Computed values

* bond-breaking step MoCl$_{4}$* → MoCl$_{3}$* + Cl* on chlorine-precovered molybdenum (110), 5.3 Cl nm⁻², slab area 1.12 × 10⁻¹⁴ cm² per cell: r2SCAN+rVV10//rev-vdW-DF2 (remark: the same calculation in rev-vdW-DF2 missed its lab check on clean surfaces' barriers; the layer rearranges into a higher form than its reference, and a lower one may exist; further bonds break past the saddle) transition-state energy relative to the gas-phase reactant -3.61 eV, transition-state destabilization relative to the clean surface, both energies referenced to the gas (positive = less stable) 2.12 eV
* reaction Ir(MeCp)(chd)* → Ir(chd)* + (MeCp)* on Ir(111) precovered with 1.2 (MeCp) per nm², 1.61 nm² cell, chd: 1,3-cyclohexadiene: r2SCAN+rVV10//rev-vdW-DF2 (remark: the same calculation in rev-vdW-DF2 missed its lab check on clean surfaces' barriers; the path may rise further; any barrier to entering the layer is left out; only an estimate, as no saddle converged) transition-state energy relative to the gas-phase reactant -0.31 eV
* the reaction Zn(C2H5)Cl* → ZnCl* + C2H5* on Rh(111): optB88-vdW//rev-vdW-DF2 (remark: the same calculation in rev-vdW-DF2 missed its lab check; only an estimate, as no saddle converged; a reactant or product has no intact minimum) transition-state energy relative to the gas-phase reactant -1.46 eV
* reaction Ru(EtCp)(dmpd)* → Ru(dmpd)* + (EtCp)* on Ru(0001) precovered with 5.0 H per nm², 1.59 nm² cell, dmpd: 2,4-dimethylpentadienyl: r2SCAN+rVV10//rev-vdW-DF2 (remark: the same calculation in rev-vdW-DF2 missed its lab check on clean surfaces' barriers; the search may have missed a lower arrangement of the layer; any barrier to entering the layer is left out; DFT didn't follow the whole path; the saddle is mainly another motion than the bond's breaking) transition-state energy relative to the gas-phase reactant -0.73 eV
* cleavage of chlorine from surface-bound SiCl$_{3}$CH$_{3}$, with SiCl$_{2}$CH$_{3}$ and Cl both staying adsorbed, on tetragonal MoSi$_{2}$(112) terminated by silicon: RPBE//rev-vdW-DF2 transition-state energy relative to the gas-phase reactant 1.21 eV
* reaction HCl* → Cl* + H* on Si-terminated C54-TiSi2(111) precovered with 10.3 Cl per nm², slab area 1.36 × 10⁻¹⁴ cm² per cell: rev-vdW-DF2 (remark: this method missed its lab check on clean surfaces' barriers; the layer has a lower arrangement that the search missed; the surface itself rearranges; counts from the reactant's rearranged layer; may include a further rebuilding of the surface; the saddle is mainly another motion than the bond's breaking) transition-state energy relative to the gas-phase reactant 0.50 eV, transition-state destabilization relative to the clean surface, both energies referenced to the gas (positive = less stable) 0.64 eV
* reaction Al(CH3CH(CH2)CH3)3* → Al(CH3CH(CH2)CH3)2* + CH3CH(CH2)CH3* on Al/Ni-terminated NiAl(110) precovered with 3.0 (Cp) per nm², slab area 1.64 × 10⁻¹⁴ cm² per cell: rev-vdW-DF2 (remark: this method missed its lab check on clean surfaces' barriers; the barrier may be too high, as the path starts above the reactants' lowest state; the saddle has no imaginary mode on a rigid slab) transition-state energy relative to the gas-phase reactant 0.75 eV